| compound | system | functional | mean length of the stretching bonds [Å] |
|---|---|---|---|
| (101)-oriented alpha-cristobalite SiO$_{2}$ with 4.9 Q3 Si-OH surface sites per nm² | band of the O-H stretch of weakly hydrogen-bonded OH bonded to Si (the lower in wavenumber of 2 such; one mode per cell) at the reacting site before the step O-HfCl3* + O → O-HfOCl2* + Cl (earlier: HfCl4 binds at O-H and loses Cl as HCl), A$_{cell}$ = 1.6 nm² | rev-vdW-DF2 | 0.980 |